Simulation summary

zinc-blende AlP (space group F-43m), Bi on Al's site by DD-RSH-CAM → nearest-neighbor Bi-P distance (charge state +2) 2.57 angstrom, off-center displacement of Bi (charge state +2) 0.08 angstrom, nearest-neighbor Bi-P distance (charge state +1) 2.62 angstrom, off-center displacement of Bi (charge state +1) 0.01 angstrom, nearest-neighbor Bi-P distance (charge state 0) 2.65 angstrom, off-center displacement of Bi (charge state 0) 0.19 angstrom